DFT results

DFT (PBEsol) gives a (100) film of MoFePtNi (about 7 Å thick, with Ru for the outermost Fe) a mean distance to the nearest neighbour of 2.474 Å, a height between the outermost atoms of 5.547 Å and a distance from a replaced site to the nearest atom of the rest of the film of 2.429 Å.

DFT (PBEsol) predicts that Al substituting for Zn (next to 5 Pd, 1 Ti and 8 Zn) in TiPd2Zn3 (P4mm) (1 in 12) has a density of states within about 0.4 eV of the Fermi level of 0.567 states/eV per atom, a spin polarisation near the Fermi level of 1.62 % and a largest spin moment on one atom of 0.331 μB.

DFT (PBEsol) gives WRh4Pt4 (I4/mmm) an elastic constant C33 of 442.4 GPa, an elastic constant C44 of 182.3 GPa, a Poisson's ratio (Hill average) of 0.289, a longitudinal speed of sound in a polycrystal of 5.317 km/s, a transverse speed of sound in a polycrystal of 2.896 km/s and an elastic Debye temperature of 396.0 K.

rev-vdW-DF2 gives a Si-on-Ge substitution in La10Ge3As3 (#189) (1/6 substitution) (remark: doubtful: it includes the strain energy of another functional's geometry) a substitution energy of 0.37 eV.